Calculated properties

MN15-L run on monoclinic B4NP2As [Cm], Zn dopant on a B site (next to 3 As and 1 P), 1 in 16 finished: density of states within about 0.4 eV of the Fermi level = 0.041 states/eV per atom
HSE12 run on tetragonal BeCu2GeSe4 [I-42m], Sb atom occupying a Se lattice site (Sb_Se), 1 in 16 finished: density of states within about 0.4 eV of the Fermi level = 0.051 states/eV per atom
r2SCAN meta-GGA run on hexagonal Mg2Sc3Ni3 [P6_3/mcm], Co atom occupying a Ni lattice site (Co_Ni), 1 in 12 finished: density of states within about 0.4 eV of the Fermi level = 0.760 states/eV per atom
r2SCAN+rVV10 run on PdTa2Te6 [C2/m] finished: density of states within about 0.4 eV of the Fermi level = 0.266 states/eV per atom